Simulation summary

compound  symmetry  method  result
intermetallic SmRhSn  P-62m  r²SCAN  superconducting energy gap in the absence of 4f moments 0.80 meV; spread in the superconducting gap Δ (no 4f moments) 43 %; superconducting penetration depth λ_L (4f moments omitted) 82 nm; superconducting coherence length without 4f magnetic moments 44 nm; phonon-enhanced Sommerfeld coefficient 12 mJ/(K² mol of formula units); density of states at the Fermi level for both spins 0.93 per eV per atom
intermetallic DyPtGa  Pnma  r²SCAN  superconducting energy gap in the absence of 4f moments 0.13 meV; superconducting penetration depth λ_L (4f moments omitted) 58 nm; superconducting coherence length without 4f magnetic moments 520 nm; phonon-enhanced Sommerfeld coefficient 5.4 mJ/(K² mol of formula units); density of states at the Fermi level for both spins 0.50 per eV per atom; Drude plasma energy 4.2 eV